Q: What does r2SCAN meta-GGA give for Bi2ZnTiO6 in R3?
A: The volume is 12.8 A^3/atom.

Q: What does r²SCAN+rVV10 give for AgZn3ScSe5 in Pm?
A: The enthalpy of formation is -0.91 eV atom⁻¹.

Q: What does r2SCAN meta-GGA give for a Sr2AlGeRu2O10(100) slab in #13?
A: The workfunction is 5.13 eV.

Task: estimate the r²SCAN+rVV10 result for FeTiAsSe2 in #10.
Answer: volume 18.0 A^3/atom

Task: estimate the r2SCAN meta-GGA result for Sr2Ca3O5 in C2/m.
Answer: magnetic moment 0.00 μ_B/atom

Task: estimate the r²SCAN+U result for MnReF6 in #13.
Answer: magnetic moment 0.00 μ_B/atom

Task: estimate the r2SCAN meta-GGA result for NbFe4Ru2Al5 in P2/m.
Answer: volume 13.2 A^3/atom

Q: What does r2SCAN meta-GGA give for NbCrPt5 in #12?
A: The volume is 15.3 A^3/atom.